Computed values

gas-phase reaction SnCl3(NCO) → SnCl3 + NCO; ωB97M(2)//PBE0-D3(BJ) (remark: not checked against measurements); bond dissociation energy at 298 K (as an enthalpy): 351.3 kJ mol⁻¹
gas-phase reaction Mg(acac)2(SMe2) → Mg(acac)2 + Me2S, acac: acetylacetonato; CCSD(T)//PBE0-D3(BJ) (remark: not checked against measurements); bond dissociation energy at 298 K (as an enthalpy): 35.5 kJ mol⁻¹
gas-phase reaction GaF3(OH2) → GaF3 + H2O; PBE0-D3(BJ) (remark: this method missed its lab check); bond dissociation energy at 298 K (as an enthalpy): 99.0 kJ mol⁻¹; ΔS(298 K, 1 bar) for the reaction: 124 J/(mol K)
gas-phase reaction AsMe2(NHMe) → AsMe2 + NHMe; ωB97M(2)//PBE0-D3(BJ) (remark: not checked against measurements); bond dissociation energy at 298 K (as an enthalpy): 271.5 kJ mol⁻¹
gas-phase reaction BiMe2Cl → BiMe2 + Cl; r2SCAN-D4//PBE0-D3(BJ) (remark: not checked against measurements); bond dissociation energy at 298 K (as an enthalpy): 330.5 kJ mol⁻¹
gas-phase reaction MoI5 → MoI4 + I; ωB97M-V//PBE0-D3(BJ) (remark: unsure, as CCSD(T) disagrees); bond dissociation energy at 298 K (as an enthalpy): 31.0 kJ mol⁻¹; Gibbs free energy of reaction at 298 K and 1 bar: -7 kJ mol⁻¹; Gibbs free energy of reaction at 500 K and 1 bar: -34 kJ mol⁻¹; Gibbs free energy of reaction at 700 K and 1 bar: -60 kJ mol⁻¹
the gas-phase reaction As(NHtBu)3 → As(NHtBu)2 + NHtBu; r2SCAN-D4//PBE0-D3(BJ) (remark: not checked against measurements); bond dissociation energy at 298 K (as an enthalpy): 245.2 kJ mol⁻¹
gas-phase reaction GaMe2(NSi2H6) → GaMe2 + NSi2H6, NSi2H6: disilylamido; PBE0-D3(BJ) (remark: not checked against measurements); bond dissociation energy at 298 K (as an enthalpy): 405.7 kJ mol⁻¹; ΔS(298 K, 1 bar) for the reaction: 191 J/(mol K)
the gas-phase reaction GaH2(OiPr) → GaH2 + OiPr; CCSD(T)//PBE0-D3(BJ) (remark: not checked against measurements); bond dissociation energy at 298 K (as an enthalpy): 412.0 kJ mol⁻¹
gas-phase reaction BMe(NH2)2 → BMe(NH2) + NH2; ωB97M(2)//PBE0-D3(BJ) (remark: not checked against measurements); bond dissociation energy at 298 K (as an enthalpy): 537.9 kJ mol⁻¹
gas-phase reaction SeCl(NH2) → SeCl + NH2; r2SCAN-D4//PBE0-D3(BJ) (remark: not checked against measurements); bond dissociation energy at 298 K (as an enthalpy): 249.3 kJ mol⁻¹
gas-phase reaction ZrCl2(NMe2)2 → ZrCl(NMe2)2 + Cl; ωB97M-V//PBE0-D3(BJ) (remark: not checked against measurements); bond dissociation energy at 298 K (as an enthalpy): 509.1 kJ mol⁻¹; Gibbs free energy of reaction at 298 K and 1 bar: 471 kJ mol⁻¹; Gibbs free energy of reaction at 500 K and 1 bar: 444 kJ mol⁻¹; Gibbs free energy of reaction at 700 K and 1 bar: 417 kJ mol⁻¹